Calculated properties

Task: estimate the CCSD(T)//PBE0-D3(BJ) result for the gas-phase reaction Zr(NMe2)4 → ZrH(NMe2)3 + MeN=CH2 (remark: not checked against measurements; the saddle lies below the separated products).
Answer: one-step enthalpic barrier at 298 K 165.2 kJ/mol

Q: What does ωB97M-V//PBE0-D3(BJ) give for the gas-phase reaction Ti(N(CH3)2)2Cl2 → Ti(CH3NCH2)Cl2 + HN(CH3)2 (remark: this method missed its lab check on main-group barriers; the saddle lies below the separated products)?
A: The enthalpy barrier at 298 K for one step is 161.3 kJ/mol.

Task: estimate the optB88-vdW//PBE0-D3(BJ) result for the gas-phase reaction Co(EtCp)2 → Co(EtCp)(CH3) + cyclo[C(CH2)CHCHCHCH] (remark: the same calculation in ωB97M-V missed its lab check on main-group barriers; the saddle lies below the separated products; a ground state's spin is unsure; a bond opens before this saddle, over an unknown barrier; the products need a change of spin).
Answer: enthalpy barrier at 298 K for one step 227.6 kJ/mol

Q: What does r2SCAN-D4//ωB97X-D3(BJ) give for the gas-phase reaction HfCp2Cl2 + Si(OH)2(OSiH3)2 → Hf(OSi(OH)(OSiH3)2)CpCl2 + CpH (second reactant: a molecular model of a geminal silanol; surface modeled: silica) (remark: not checked against measurements)?
A: The enthalpy of activation at 298 K (singlet pathway, from separated reactants) is 21.7 kJ/mol.

Task: estimate the PBE0-D3(BJ)//ωB97X-D3(BJ) result for the gas-phase abstraction SiH(CH3)3 + O → SiH(CH2)(CH3)2 + OH (remark: the same calculation in ωB97M-V missed its lab check on activation energies).
Answer: transition-state enthalpy relative to the separated reactants at 298 K for the triplet pathway -1.3 kJ/mol

Task: estimate the PW6B95-D3(BJ)//ωB97X-D3(BJ) result for the gas-phase reaction HfCpCl3 + cyclo[OSiH2OSiH2] → Hf(OSiH2OSiH2Cl)CpCl2 (second reactant: a molecular model of a siloxane ring of two Si; surface modeled: silica) (remark: not checked against measurements).
Answer: enthalpy of activation at 298 K (singlet pathway, from separated reactants) -43.2 kJ/mol

Task: estimate the r2SCAN-D4//PBE0-D3(BJ) result for the gas-phase reaction Ru(EtCp)(dmpd) + H2O → Ru(dmpd)(OH) + EtCpH (dmpd: 2,4-dimethylpentadienyl) (remark: not checked against measurements; the saddle lies below the separated products; the barrier from the reactants' complex may be much higher).
Answer: single-step enthalpy barrier at 298 K from separated reactants 133.3 kJ/mol

Q: What does ωB97M-V//PBE0-D3(BJ) in PySCF give for the gas-phase reaction SeBr2 + H2O → SeBr(OH) + HBr (remark: not checked against measurements; the barrier from the reactants' complex may be much higher)?
A: The single-step enthalpy barrier at 298 K from separated reactants is 96.2 kJ/mol.